According to vdW-DF-cx, CdHg2Zn3Te6 (P3m1, #156) has a formation energy of -0.23 eV atom⁻¹.
At the MACE-MPA-0 (machine-learned potential) level, BaLu2O4 (Cmcm, #63) shows a formation energy of -3.46 eV atom⁻¹.
According to r²SCAN+D3(BJ), HfCl2IBr (Pc, #7) has a formation energy of -1.86 eV atom⁻¹.
According to mBEEF, IrPt4 (I4/m, #87) has a formation energy of 0.05 eV atom⁻¹.